{"compound": "tetragonal Ag₈Tl", "space_group": "I4/mmm", "method": "PET-MAD-S 1.6 (machine-learned potential)", "mean atomic volume [Å³/atom]": 18}
{"compound": "Ba2MnNbO6", "space_group": "Fm-3m", "system": "no spin", "method": "DFT-PBEsol", "mean atomic volume [Å³/atom]": 12}
{"compound": "BaLa2O4", "space_group": "Fd-3m", "method": "MACE-MPA-0 (machine-learned potential)", "mean atomic volume [Å³/atom]": 21}
{"compound": "orthorhombic NaAg₃ZrSe₂S₂", "space_group": "Cmm2", "method": "DFT-r2SCAN", "mean atomic volume [Å³/atom]": 26}
{"compound": "tetragonal BaLaTi₂O₆", "space_group": "P4/mmm", "system": "at p = 10 GPa", "method": "DFT-r2SCAN", "mean atomic volume [Å³/atom]": 12}
{"compound": "tetragonal ordered IrRhZnAl₀.₇₅In₀.₂₅", "space_group": "P4̄2m", "method": "PET-OMAD-S (machine-learned potential)", "mean atomic volume [Å³/atom]": 14}
{"compound": "orthorhombic ordered Si₀.₇₅Ge₀.₂₅C", "space_group": "Amm2", "method": "MACE-MPA-0 (machine-learned potential)", "mean atomic volume [Å³/atom]": 12}
{"compound": "rhombohedral YScIn₂N₄", "space_group": "R3m", "system": "(0001) in-plane biaxial strain of +1%", "method": "MACE-MPA-0 (machine-learned potential)", "mean atomic volume [Å³/atom]": 13}
{"compound": "monoclinic Ni₄Au₂CuAgPb₈", "space_group": "C2/m", "method": "r²SCAN+SOC", "mean atomic volume [Å³/atom]": 21}
{"compound": "tetragonal DyCuOSe", "space_group": "P4/nmm", "method": "DFT-PBEsol", "mean atomic volume [Å³/atom]": 16}
{"compound": "hexagonal Nb₄TiC₃", "space_group": "P6₃/mmc", "system": "at p = 4 GPa", "method": "DFT-PBEsol", "mean atomic volume [Å³/atom]": 13}
{"compound": "rhombohedral CaInSeS", "space_group": "R3m", "method": "DFT-r2SCAN", "mean atomic volume [Å³/atom]": 25}
{"compound": "GaBr2I", "space_group": "C2/m", "system": "at 2 GPa", "method": "rev-vdW-DF2", "mean atomic volume [Å³/atom]": 32}
{"compound": "NbW4Mo2", "space_group": "Cm", "system": "-1.5% biaxial strain in the (001) plane", "method": "DFT-r2SCAN", "mean atomic volume [Å³/atom]": 16}
{"compound": "CaSnTi2O6", "space_group": "P4mm", "method": "DFT-r2SCAN", "mean atomic volume [Å³/atom]": 13}
{"compound": "Hf2TiW3C2", "space_group": "P3m1", "method": "DFT-PBEsol", "mean atomic volume [Å³/atom]": 15}